Calculated properties

ZnCaOS (space group R3m, no. 160)
functional: r²SCANh
ΔE_f: -2.1 eV/atom

2H-MnBaO3 (space group P6_3/mmc, no. 194)
functional: PBE+U
theoretical density: 5.64 g/cm3
experiment: MnBaO3 (β, hexagonal, P63/mmc): density 6.11 g/cm³ (X-ray density)

Na2MnO2 (space group Cccm)
functional: r2SCAN
ΔE_f: -1.6 eV/atom

ZrScP (space group Pnma, no. 62)
functional: r2SCAN
elastic shear modulus: 60 GPa
elastic modulus: 153 GPa